Crystal	Space group	System	Theory	Remark	Surface energy per unit area [J/m^2]
Cu8Sn	I4/mmm	(100) surface, 7.8 Å film	HSE06	doubtful: it includes the strain energy of another functional's geometry	1.34
AgAl3	No. 129	(110) face, 10.2 Å film	r²SCAN+SOC	doubtful: it includes the strain energy of another functional's geometry	1.05
HfNb2Ge	Cmcm	(001) surface, 4.1 Å film	HSE06	doubtful: it includes the strain energy of another functional's geometry	2.37
Ru2Co2NiAl5	No. 166	(11-20) face, 8.2 Å film	HSE12s	doubtful: it includes the strain energy of another functional's geometry	2.52
BaGeAs2	No. 122	(110) face, 13.2 Å film	HSE06	-	0.40
RhZn	No. 221	(110) face, 14.7 Å film	r2SCAN	-	1.89
IrRhZn4Si2	P-6m2	(11-20) surface, 8.1 Å film	r2SCAN	doubtful: the cells may differ in a second way, such as a distortion that only some of them made, so their differences needn't come from the stated change	1.52
Ca3Pd4Bi2	No. 12	(110) face, 8.4 Å film	r²SCAN+SOC	-	0.83
MgLaIrGe2	No. 119	(100) face, 12.5 Å film	rev-vdW-DF2	doubtful: it includes the strain energy of another functional's geometry	1.36
TaMoFe4	No. 164	(10-10) face, 4.0 Å film	EAM (force field)	-	2.37
HfZr3Sb2P2	No. 156	(11-20) face, 9.5 Å film	r2SCAN	-	1.60
YScCTe	No. 186	(11-20) face, 5.5 Å film	r2SCAN	-	1.14
Li4BaBi2	No. 166	(11-20) face, 12.1 Å film	r2SCAN	-	0.60
LiCNS	No. 62	(010) face, 7.3 Å film	vdW-DF3-opt2	doubtful: it includes the strain energy of another functional's geometry	0.24
Ba2Ga3Si	P-6m2	(11-20) surface, 6.5 Å film	r2SCAN	-	0.79
VMo8	No. 139	(100) face, 9.3 Å film	r²SCAN+SOC	-	3.48
In5Se	No. 8	(010) face, 3.8 Å film	r2SCAN	doubtful: it includes the strain energy of another functional's geometry	0.37
La2Rh2Au	No. 127	(100) face, 11.1 Å film	SevenNet-l3i5 (machine-learned potential)	-	0.83
Mg5Pd4Ni	P4/mmm	(110) surface, 8.5 Å film	r2SCAN	-	1.28
Ta3Al2	No. 127	(101) face, 10.8 Å film	HSE06	doubtful: it includes the strain energy of another functional's geometry	2.82
TaWMo2	No. 71	(010) face, 9.0 Å film	LDA (VWN)	doubtful: it includes the strain energy of another functional's geometry	3.26
BaAu2AgGa	No. 119	(100) face, 8.9 Å film	r2SCAN	-	0.75
Ga3Al2N2P3	No. 119	(100) face, 3.6 Å film	r2SCAN	doubtful: the cells may differ in a second way, such as a distortion that only some of them made, so their differences needn't come from the stated change	0.69
Ba2LaAg6	P6/mmm	(10-10) surface, 7.2 Å film	AM05	doubtful: it includes the strain energy of another functional's geometry	0.81
Mn4Co3Ni	No. 123	(110) face, 6.0 Å film	PBEsol	-	2.62
SrZrSe3 (strontium zirconium selenide)	No. 62	(010) face, 3.9 Å film	PBEsol	-	0.42
ThAu2In	Fm-3m	(110) surface, 12.5 Å film	PET-OMat-S (machine-learned potential)	-	0.92
Mn5FeCo4	P4/mmm	(110) surface, 5.9 Å film	r2SCAN	-	2.35
MoVC2	No. 164	(10-10) face, 5.0 Å film	PET-OMat-S (machine-learned potential)	-	2.04
AlB2As3	No. 119	(100) face, 7.1 Å film	HSE06	doubtful: it includes the strain energy of another functional's geometry	1.02
Li2O	P42/mnm	(001) surface, 18.4 Å film	SCAN	doubtful: it includes the strain energy of another functional's geometry	1.35
MoPd3	No. 166	(11-20) face, 4.1 Å film	MEAM (force field)	-	1.99